{"compound": "AgAl8 (100)", "space_group": "I4/mmm", "system": "d_slab = 12.8 Å", "method": "hybrid DFT (HSE06)", "density of states within about 0.2 eV of the Fermi level [states/eV per atom]": 0.375}
{"compound": "ScAu3 (001)", "space_group": "Pmmn", "system": "d_slab = 10.0 Å", "method": "TM", "density of states within about 0.2 eV of the Fermi level [states/eV per atom]": 0.467}
{"compound": "MgAgCu", "space_group": "P4/nmm", "method": "DFT-PBEsol", "density of states within about 0.2 eV of the Fermi level [states/eV per atom]": 0.310, "shear modulus (Hill average) [GPa]": 42.64, "Young's modulus (Hill average) [GPa]": 110.0, "elastic constant C11 [GPa]": 125.9, "elastic constant C12 [GPa]": 66.89, "elastic constant C13 [GPa]": 75.37}
{"compound": "Nb8Ru", "system": "thin film exposing the (101) face, ≈9-Å-thick layer, film plane {310} in the underlying cubic frame", "method": "vdW-DF3-opt1", "density of states within about 0.2 eV of the Fermi level [states/eV per atom]": 1.025}
{"compound": "Ir2Cu3 (10-11)", "space_group": "R-3m", "system": "d_slab = 4.6 Å", "method": "DFT (r2SCAN)", "density of states within about 0.2 eV of the Fermi level [states/eV per atom]": 1.006}
{"compound": "BaMg", "space_group": "P4/mmm", "method": "HSE12s", "density of states within about 0.2 eV of the Fermi level [states/eV per atom]": 0.742, "mean Fermi velocity [10⁵ m/s]": 5.713}
{"compound": "CaPt2GeSi (100)", "space_group": "P4/nmm", "system": "d_slab = 12.7 Å", "method": "vdW-DF3-opt2", "density of states within about 0.2 eV of the Fermi level [states/eV per atom]": 0.367}
{"compound": "Co3Si (010)", "space_group": "Cmcm", "system": "d_slab = 11.0 Å", "method": "DFT-PBEsol", "density of states within about 0.2 eV of the Fermi level [states/eV per atom]": 1.064, "spin polarisation near the Fermi level [%]": -43.74, "largest spin moment on one atom [μB]": 1.758}
{"compound": "ScHfIr2 (110)", "space_group": "P4/mmm", "system": "d_slab = 11.0 Å", "method": "DFT-PBEsol", "density of states within about 0.2 eV of the Fermi level [states/eV per atom]": 0.676}
{"compound": "RhNi4Cu4", "space_group": "I4/mmm", "system": "(001) surface, 3.5 Å film", "method": "DFT-PBEsol", "density of states within about 0.2 eV of the Fermi level [states/eV per atom]": 1.409, "spin polarisation near the Fermi level [%]": -67.00, "largest spin moment on one atom [μB]": 0.744}
{"compound": "Y3Au2Ga", "space_group": "P4/mmm", "method": "HISS", "density of states within about 0.2 eV of the Fermi level [states/eV per atom]": 0.430}
{"compound": "Pt3Cu2In (010)", "space_group": "Cmmm", "system": "d_slab = 18.1 Å", "method": "BEEF-vdW", "density of states within about 0.2 eV of the Fermi level [states/eV per atom]": 0.384}
{"compound": "Ca3Pt4Si2", "space_group": "C2/m", "method": "r2SCAN+SOC", "density of states within about 0.2 eV of the Fermi level [states/eV per atom]": 0.477}
{"compound": "Mn2FePdNi2 (110)", "space_group": "P4mm", "system": "d_slab = 7.7 Å", "method": "BEEF-vdW", "density of states within about 0.2 eV of the Fermi level [states/eV per atom]": 0.743, "spin polarisation near the Fermi level [%]": -54.29, "largest spin moment on one atom [μB]": 4.037}
{"compound": "Y4SiSe3", "space_group": "I4/mmm", "system": "(100) surface, 8.6 Å film", "method": "hybrid DFT (HSE06)", "remark": "doubtful", "density of states within about 0.2 eV of the Fermi level [states/eV per atom]": 0.271}
{"compound": "HfCrP", "system": "thin film exposing the (001) face, t ≈ 8 Å, outermost Hf atoms replaced with Fe", "method": "mBEEF", "remark": "doubtful", "density of states within about 0.2 eV of the Fermi level [states/eV per atom]": 0.421, "spin polarisation near the Fermi level [%]": 24.61, "largest spin moment on one atom [μB]": 3.383}
{"compound": "CaLa4N4 (001)", "space_group": "I4/m", "system": "d_slab = 5.3 Å", "method": "AM05", "density of states within about 0.2 eV of the Fermi level [states/eV per atom]": 0.455}
{"compound": "YNbSi", "space_group": "I4/mmm", "method": "HISS", "density of states within about 0.2 eV of the Fermi level [states/eV per atom]": 0.726}
{"compound": "L12 Fe3Ge (311)", "system": "d_slab = 6.5 Å", "method": "DFT-PBEsol", "density of states within about 0.2 eV of the Fermi level [states/eV per atom]": 0.719, "spin polarisation near the Fermi level [%]": -36.17, "largest spin moment on one atom [μB]": 2.601}
{"compound": "MgPdGa", "space_group": "Pnma", "system": "(010) surface, 8.3 Å film", "method": "DFT (r2SCAN)", "remark": "doubtful", "density of states within about 0.2 eV of the Fermi level [states/eV per atom]": 0.316}
{"compound": "ZrNiGe (001)", "space_group": "Pnma", "system": "d_slab = 14.6 Å", "method": "r2SCAN+rVV10", "density of states within about 0.2 eV of the Fermi level [states/eV per atom]": 0.513}
{"compound": "CuO (100)", "space_group": "I4/m", "system": "d_slab = 10.3 Å", "method": "hybrid DFT (HSE06)", "density of states within about 0.2 eV of the Fermi level [states/eV per atom]": 0.431}
{"compound": "HgTl (110)", "space_group": "Pm-3m", "system": "d_slab = 8.0 Å", "method": "DFT-PBEsol", "density of states within about 0.2 eV of the Fermi level [states/eV per atom]": 0.487}
{"compound": "Ir2Rh (001)", "space_group": "I41/amd", "system": "d_slab = 22.9 Å", "method": "TASK", "density of states within about 0.2 eV of the Fermi level [states/eV per atom]": 1.050}